Formula; Space group; Functional; Remark; Volume dependence of the magnetic moment, ∂ln m/∂ln V; Bulk modulus (K) [GPa]
CaYRh; I4mm; r²SCAN+rVV10; -; -1.56; 47.6
FeNiPd4; Cmmm; DFT-r2SCAN; -; 0.11; 185
MoMnP₂; P6₃/mmc; DFT-r2SCAN; -; 1.86; 144
Sb₂(PO₄)₃; R3̄; DFT-r2SCAN; -; -0.03; 55.8
TaNiIrGa; I4̄m2; DFT-r2SCAN; -; 0.58; 234
Sr2CoCuP2; P-6m2; DFT-r2SCAN; -; 0.57; 67.5
ScMnRu2C; P4/mmm; DFT-r2SCAN; -; 1.03; 205
VMnB₂; Amm2; DFT-r2SCAN; -; 2.47; 229
SrSc₅Al₃; P6₃/mcm; DFT-r2SCAN; -; 0.95; 58.7
Sc5CoAl4; P4/mmm; DFT-r2SCAN; -; 1.00; 82.9
Sc3Fe2Ge4; P-1; DFT-r2SCAN; -; 0.95; 97.9
MnCr₂VTe₆; R3; r²SCAN+rVV10; -; 0.60; 60.0
CrAl₃; I4/mmm; DFT-r2SCAN; -; 1.41; 101
HoCo2Ge2; I4/mmm; DFT-r2SCAN; 4f moments left out; 3.92; 125
Ni₃Cu; C2/m; DFT-r2SCAN; -; 0.97; 203
HfMnCo; Imma; DFT-r2SCAN; -; 1.40; 135
Sc2HfZn6; P6/mmm; DFT-r2SCAN; -; 2.11; 95.6
CuIrO₄; I4₁md; DFT-r2SCAN; -; 2.81; 216
CrRhAs; P6̄2m; DFT-r2SCAN; -; 0.53; 159
TaVCo2; P4/mmm; DFT-r2SCAN; -; 0.69; 208
V₆MoFe; P4/mmm; DFT-r2SCAN; -; 7.52; 159
Hf₂Ti₂Nb₃; R3̄m; DFT-r2SCAN; -; 4.45; 113
La2Ni3PtGe4; P-4m2; DFT-r2SCAN; -; 1.35; 124
MnSnRuO₆; P4₂nm; r²SCAN+U; -; 1.39; 208